Simulation summary

Within LDA, a sheet of ZrSn<sub>3</sub>S<sub>8</sub> (C2/m) (thickness of 2 layers) is found to have an ionization potential (IP) of 6.7 eV.
Within PBE+D3(BJ), a sheet of zirconium nitride iodide (ZrNI) (R-3m) (thickness of 2 layers) is found to have an electron band mass of 0.61 m_e.
Cl substituting for S (next to 4 Zn) in Zn3HgS2Te2 (P3m1) (12.5% Cl) was studied in GGA-PBEsol, where its calculated gap between the highest occupied and lowest unoccupied levels equals 0.000 eV.
Sc<sub>3</sub>B<sub>5</sub>P<sub>8</sub> (Pm) was studied in GGA-PBEsol, where its mean P NN distance equals 1.941 Å.
The (001) surface of hafnium titanate (HfTiO<sub>4</sub>) (P2/c) (7.6-Å-thick slab) was studied in GGA-PBE, where its calculated energy gap equals 2.5 eV. Measurements on HfTiO4 (orthorhombic, Pbcn) find an optical gap of 3.42 eV (film, annealed, indirect allowed transition, XPS Hf:Ti 0.38:0.62, optical absorption).
Within LDA, an Ag<sub>2</sub>TaNbO<sub>6</sub>(11-20) slab (R-3) (10.9-Å-thick slab) is found to have a calculated energy gap of 1.7 eV.
a Cd<sub>2</sub>Hg<sub>3</sub>Se<sub>2</sub>Te<sub>3</sub>(010) slab (Cm) (4.6-Å-thick slab) was studied in HSEsol, where its EA equals 3.6 eV.
Within LDA, Sc<sub>2</sub>Ge<sub>2</sub>SeS<sub>4</sub> (P3m1) is found to have a ΔH<sub>f</sub> of -1.2 eV atom⁻¹.
Within GGA-PBE, an InGaSb<sub>2</sub>(11-20) slab (P3m1) (9.1-Å-thick slab) is found to have a ⟨d<sub>NN</sub>⟩ of 2.724 Å, a film thickness measured between the outermost atomic centers of 7.629 Å and a shortest interatomic contact of 2.655 Å.
a B3 magnesium selenide(110) slab (10.5-Å-thick slab) was studied in rSCAN, where its surface energy equals 0.5 J m-2.
TiNbMo<sub>2</sub> (Imm2) was studied in LDA, where its volume per atom equals 16 A^3/atom.
The (101) surface of Ta2Co (I4/mcm) (3.9 Å film) was studied in GGA-PBE, where its density of states N(E) averaged over approximately E<sub>F</sub> ± 0.2 eV equals 1.326 states/eV per atom.
Within PBE+D3(BJ), Cd substituting for Ag (site 1 of 2) in Ag4CuAl5 (P-6m2) (25% Cd) is found to have a density of states N(E) averaged over approximately E<sub>F</sub> ± 0.4 eV of 0.290 states/eV per atom.
Within GGA-PBE, the (100) surface of InAlN2 (Pna21) (14.4 Å film) is found to have an ionization potential (IP) of 5.2 eV.
Ti<sub>Zr</sub> in anatase-type zirconia (1-in-10 replacement) was studied in SevenNet-l3i5 (machine-learned potential), where its ΔE<sub>sub</sub> equals 1.1 eV.
Within GGA-PBE, a sheet of HfZrSe<sub>4</sub> (C2/m) (thickness of 2 layers) is found to have an EA of 5.1 eV.